DFT results

[r2SCAN meta-GGA] Ta5N6 (P63/mcm), interstitial C (C_i), minimum-energy C_N kick-out configuration, C adjacent to 1 N, N host atoms displaced from lattice sites, C from diamond (remark: not checked against measurements; the real crystal is probably full of vacancies, unlike this ideal one): energy of solution ΔE_sol (ZPE not included) = 3.79 eV